{"formula": "W(110) whose terrace holds 0.9 Br atoms per nm²", "case": "etch step *WBr3 + *Br → WBr4(g) (the W is an adatom, and takes Br from the terrace), lateral cell area of 1.13 nm²", "xc": "rev-vdW-DF2//r2SCAN+rVV10", "remark": "not checked against measurements; the initial surface has a lower form; the open-shell product is less sure", "reaction energy (to the separated products) [eV]": 6.07}
{"formula": "Mo(NH)Cl4* → Mo(HCl)NCl3* on the Mo/N-terminated β-Mo2N(001) surface", "xc": "optB88-vdW//rev-vdW-DF2", "remark": "this method puts whole depositions too far uphill", "reaction energy (each species adsorbed separately) [eV]": 1.57}
{"formula": "*PF3 → *PF2 + *F on the Al/Ni-terminated NiAl(110) facet", "xc": "optB88-vdW//rev-vdW-DF2", "remark": "not checked against measurements", "reaction energy (each species adsorbed separately) [eV]": -0.19}
{"formula": "bare (0001) face of ruthenium", "case": "reaction HfCp(NMe2)3 → Hf(C5H5)(NMe2)2* + NMe2* (HfCp(NMe2)3 = (cyclopentadienyl)tris(dimethylamido)hafnium) at a full inhibitor layer of acetylacetone (enol) (bound by Hacac → C5H7O2* + ½ H2; 2.5 per nm²), less one molecule per cell,, lateral cell area: 1.57 nm²", "xc": "optB88-vdW//r2SCAN+rVV10", "remark": "not checked against measurements", "reaction energy (from the separated reactants to the adsorbed products) [eV]": 0.11}
{"formula": "reaction Ir(cod)* + O* → Ir* + cyclo[CH(O)CH2CH2CHCHCH2CH2CH]* on Ir(211)", "case": "cod: 1,5-cyclooctadiene", "xc": "optB88-vdW//rev-vdW-DF2", "remark": "this method puts whole depositions too far uphill", "reaction energy (each species adsorbed separately) [eV]": 1.08}
{"formula": "(001)-(2×1) surface of Si, clean away from the reaction site", "case": "reaction Ge2H5* → GeH2* + GeH3* (decomposition of an adsorbed fragment; the group's GeH3 moves to a surface Si atom that is bonded to its site, and its Ge atom bonds to a surface Si atom that is bonded to its site) at neighbouring atoms of two dimers in one row (Si-Ge2H5 and Si-H), 2.36 nm² slab cell", "xc": "HSE06-D3(BJ)//r2SCAN+rVV10", "remark": "not checked against measurements", "reaction energy (to the product, at the best site found) [eV]": -1.08}
{"formula": "Mo(110) whose terrace holds 0.9 Cl atoms per nm²", "case": "etch step *MoCl4 + *Cl → MoCl5(g) (the Mo is an adatom, and takes Cl from the terrace), lateral cell area of 1.12 nm²", "xc": "r2SCAN+rVV10", "remark": "not checked against measurements; the open-shell product is less sure", "reaction energy (to the separated products) [eV]": 8.25}
{"formula": "transfer of one N(CH3)2 ligand from adsorbed Al(N(CH3)2)(CH3)2 to the Al-terminated γ-TiAl(110) surface to leave adsorbed Al(CH3)2", "xc": "optB88-vdW//rev-vdW-DF2", "remark": "this method puts whole depositions too far uphill", "reaction energy (each species adsorbed separately) [eV]": 0.39}
{"formula": "Co(CH3CH(CH3)NCHCNCH(CH3)CH3)* dissociating to Co* + CH3CH(CH3)NCHCNCH(CH3)CH3* on CoSi(100) terminated by both Co and Si", "xc": "rev-vdW-DF2", "remark": "this method puts whole depositions too far uphill", "reaction energy (each species adsorbed separately) [eV]": 0.60}
{"formula": "breakdown of Rh(C2H4)(PF3)2 already adsorbed on Al/Rh-terminated RhAl(110) into Rh(PF3)2* and C2H4*", "xc": "r2SCAN+rVV10//rev-vdW-DF2", "remark": "this method puts whole depositions too far uphill", "reaction energy (each species adsorbed separately) [eV]": -0.62}
{"formula": "SiO2(101) (α-cristobalite, 4.9 single silanols/nm²)", "case": "reaction O-SiH2I* + NH2 → O-SiHI* + NH3 (hydrogen abstraction by a radical; following O-H* + SiH2I2 → O-SiH2I* + HI; the grafted Si is bonded to one O of the surface), periodic cell with a 1.63 nm² cross section", "xc": "rev-vdW-DF2//r2SCAN+rVV10", "remark": "not checked against measurements", "reaction energy (from the separated reactants to the separated products) [eV]": -1.07, "reaction energy (from the separated reactants to the adsorbed products, before desorption) [eV]": -1.73, "desorption energy of the gaseous product [eV]": 0.65}
{"formula": "OSiO_ads → SiO_ads + O_ads on silicon-terminated tetragonal MoSi2(112)", "xc": "optB88-vdW//rev-vdW-DF2", "remark": "not checked against measurements; the surface itself rearranges", "reaction energy (each species adsorbed separately) [eV]": 0.64}